At the DFT-PBEsol level, C1 N1 Nb1 Ti1 (11-20) (R3m) (7.7 Å thick film) shows an average DOS within approximately ±0.2 eV of the Fermi level of 0.438 states/eV per atom. According to PW91, Si2 Ta1 Ti1 (100) (Immm) (7.1 Å thick film) (remark: doubtful) has an average DOS within approximately ±0.2 eV of the Fermi level of 0.693 states/eV per atom. At the DFT-PBE level, a (11-20)-oriented film of Au1 Pd1 (around 7 Å thick, {110} surface in the parent cubic setting, substitutional Ag on the outermost Pd sites) (remark: doubtful) shows an average DOS within approximately ±0.2 eV of the Fermi level of 0.398 states/eV per atom. At the DFT (LDA) level, a (010) film of WGeSi (about 8 Å thick ({001} on the underlying tetragonal axes), with C for the outermost Ge) shows an average DOS within approximately ±0.2 eV of the Fermi level of 0.700 states/eV per atom. According to DFT (LDA), Nb1 S2 Se4 Ta1 W1 (Cm) (remark: doubtful) has an average DOS within approximately ±0.2 eV of the Fermi level of 0.252 states/eV per atom. At the DFT (LDA) level, As2 Ca1 Co2 (100) (I4/mmm) (8.0 Å thick film) shows an average DOS within approximately ±0.2 eV of the Fermi level of 0.673 states/eV per atom and a largest single-site spin moment (m_max) of 0.000 μ_B. According to DFT-PBEsol, fluorite-type PtGa2 has an average DOS within approximately ±0.2 eV of the Fermi level of 0.378 states/eV per atom and a Fermi-surface average of vF of 10.70 10⁵ m/s. At the SCAN level, Ag1 Al2 Cu1 (110) (P4mm) (7.9 Å thick film) shows an average DOS within approximately ±0.2 eV of the Fermi level of 0.368 states/eV per atom. According to DFT (LDA), a two-dimensional crystal of Cl2 N2 Nb1 W1 (Cm) (2 monolayers) has an average DOS within approximately ±0.2 eV of the Fermi level of 0.295 states/eV per atom. According to WC, γ''-NbNi3 (I4/mmm) has an average DOS within approximately ±0.2 eV of the Fermi level of 0.415 states/eV per atom and a Fermi-surface average of vF of 4.053 10⁵ m/s. According to DFT-PBE, Pt1 Sn4 (001) (Ccce) (12.8 Å thick film) has an average DOS within approximately ±0.2 eV of the Fermi level of 0.473 states/eV per atom. According to DFT-PBEsol, Cu (111) (6.2 Å thick film) (remark: doubtful) has an average DOS within approximately ±0.2 eV of the Fermi level of 0.351 states/eV per atom. According to DFT-PBEsol, the (11-20) surface of SrLa (P-6m2) (9.6 Å film) has an average DOS within approximately ±0.2 eV of the Fermi level of 1.849 states/eV per atom. According to DFT-PBE, Ge1 Si1 Ti1 Zr1 (010) (P21/m) (3.7 Å thick film) has an average DOS within approximately ±0.2 eV of the Fermi level of 1.107 states/eV per atom. At the AM05 level, bcc Cr (111) (7.3 Å thick film) shows an average DOS within approximately ±0.2 eV of the Fermi level of 0.939 states/eV per atom. According to DFT-PBE, a (100)-oriented film of Ca3 Hg2 (~8 Å thick) (remark: doubtful) has an average DOS within approximately ±0.2 eV of the Fermi level of 0.697 states/eV per atom.